| formula | symmetry | system | theory | remark | result | expt. |
|---|---|---|---|---|---|---|
| defect chalcopyrite CdAl2Te4 | I-4, tetragonal | - | DFT (LDA) | - | lattice constant a 6.067 Å; lattice constant c 11.73 Å | a = 6.011, c = 12.21 Å (defect chalcopyrite, 298 K, structure assignment uncertain) |
| Ge1 Sc1(010) slab | Cmcm, orthorhombic | t_film = 15.2 Å | DFT (LDA) | doubtful: it includes the strain energy of another functional's geometry | surface energy 1.2 J/m² | - |
| half-Heusler TaFeSb(110) slab | - | t_film = 4.2 Å | PET-OMat-S (machine-learned potential) | - | surface energy 1.8 J/m² | - |
| α-quartz GeO2 | - | - | PBE0@PBE | - | calculated smallest direct gap 6.133 eV | band gap = 6.6 eV (hexagonal, quartz type) |
| Cu1 Hf2 Pt1 | - | slab cut parallel to the (110) plane, approximately 9 Å thick, with Au on the outermost Cu sites | DFT (r2SCAN) | - | density of states within about 0.2 eV of the Fermi level 0.690 states/eV per atom | - |
| Hf1 S4 Sn1(100) slab | P2_1, monoclinic | t_film = 12.4 Å | DFT-PBEsol | - | calculated band gap 0.6 eV | - |
| As2 Mn1 O8 Sn1 | C2/m, monoclinic | - | DFT (r2SCAN) | - | largest spin moment on one atom 4.530 μB | - |
| Hf1 Sn2(0001) slab | P6_222, hexagonal | t_film = 10.3 Å | PET-OMAD-S (machine-learned potential) | - | surface energy 1.2 J/m² | - |
| Al2 Ga1 In1 N1 P3 | Pm, monoclinic | - | DFT-PBEsol | doubtful: it includes the strain energy of another functional's geometry | energy of formation -0.4 eV per atom | - |
| Fe3 Ni2 | C2/m, monoclinic | - | DFT-PBE | - | mean distance from Fe to its 8 nearest neighbours 2.459 Å | - |
| O2 Sn1(0001) slab | P3_221, trigonal | t_film = 10.4 Å | DFT-PBEsol | - | ionization potential 7.4 eV | O2 Sn1 (P42/mnm): ionisation energy = 7.9 eV |
| Cr1 Li2 O4 | Cmcm, orthorhombic | vanadium at the Cr position, V doping level: 25% | PBEsol+U | - | net spin moment of the cell 0.998 μB; largest spin moment on one atom 0.279 μB | - |